DFT results

Q: What does r²SCAN+rVV10 give for SrS5O16 (P1) (remark: without LO-TO splitting)?
A: The highest Γ-point phonon frequency is 1503 cm-1.

Task: estimate the DFT (r2SCAN) result for rhombohedral MgLi$_4$S$_3$ (No. 166).
Answer: mass per unit volume 1.95 g/cc and E$_{coh}$ 3.64 eV/atom

Q: What does DFT (r2SCAN) give for YScAu2Si2 (P-6m2)?
A: The cell volume per atom is 18.9 A^3/atom.

Q: What does DFT (r2SCAN) give for trigonal In$_7$Nb$_2$C (No. 164)?
A: The mass per unit volume is 7.63 g/cc, the E$_{coh}$ is 3.90 eV/atom and the electronic DOS g(E$_F$) is 0.34 per eV per atom.

Task: estimate the linear response in PBEsol result for rhombohedral PdRh$_3$Ba$_2$H (No. 160).
Answer: electron-phonon coupling constant λ 0.38

Task: estimate the hybrid DFT (HSE06) result for MgZn2As2 (P-3m1).
Answer: theoretical bandgap energy 0.70 eV

Task: estimate the DFT (PBEsol) result for tetragonal Bi$_2$Pt$_2$Ba (No. 139) (wavelength: 633, thickness: 10).
Answer: minimum plasma frequency over polarization directions 3.47 eV, intermediate principal plasma energy normalized to the largest 1, 633 nm reflectivity 60 %, localized surface plasmon resonance quality factor −ε$_1$/ε$_2$ at 633 nm 0.12, lightness L* 79 and color coordinate a* 1

Task: estimate the DFT (r2SCAN) result for orthorhombic perovskite HfCaO$_3$.
Answer: cell volume per atom 12.7 A^3/atom

Task: estimate the hybrid DFT (HSE06) result for rhombohedral MgRb$_2$GeCl$_6$ (No. 148).
Answer: theoretical bandgap energy 4.10 eV

Q: What does r²SCAN with independent particles and HSE06's gap, at 589 nm give for SnSbSF3 (Pm)?
A: The refractive-index anisotropy Δn at 589 nm (when below the direct energy gap) is 0.402 and the refractive index at 589 nm (for photon energies below the direct gap) is 2.18.

Task: estimate the DFT (PBEsol) result for cubic GaNi$_2$Sc (No. 225).
Answer: e-ph-limited resistivity at room temperature, minimised over current direction 18.86 μΩ·cm, resistivity anisotropy ρ$_{max}$/ρ$_{min}$ 1.00 and electrical resistivity of a square nanowire 8 nm wide at room temperature 24.9 μΩ·cm

Task: estimate the r²SCAN+rVV10 with independent particles and HSE06's gap, at long wavelengths result for Cs2SnCl4 (I4/mmm).
Answer: static birefringence Δn (IPA) 0.199 and long-wavelength refractive index (IPA) 1.95